Calculated properties

Crystal & Symmetry & Functional & Result \\
\hline
RbCaCoH$_6$ & F$\bar{4}$3m & r²SCAN & conduction-band density-of-states effective mass 2.0 m₀; effective density of states in the conduction band at 300 K 7.3e+19 cm⁻³; spacing of the two lowest CBs 1.78 eV; splitting of the top two valence bands 0.00 eV \\
NaMgNpCl$_6$ & P$\bar{3}$1c & r2SCAN+U & absolute value of eQV_zz/h at the magnesium nucleus 0.195 MHz; highest ν$_{NQR}$(Mg) 0.059 MHz; electric field gradient V$_{zz}$ at Cl -5.17 ×10²¹ V/m²; (V$_{xx}$ − V$_{yy}$)/V$_{zz}$ at the Cl site 0.35; absolute value of eQV_zz/h at the chlorine nucleus 10.2 MHz; highest ν$_{NQR}$(Cl) 5.21 MHz \\
Ba$_3$Sn$_2$ & P4$_3$2$_1$2 & r²SCAN & non-SOC r2SCAN band gap 0.64 eV \\
C$_{12}$H$_{19}$O$_4$P & P2$_1$ & r2SCAN+rVV10 shifted to the HSE06 gap & n(0) 1.62; electronic dielectric constant 2.64; n at 589 nm 1.65; long-wavelength birefringence 0.080; birefringence value (Δn) at λ = 589 nm 0.091; Abbe coefficient 36 \\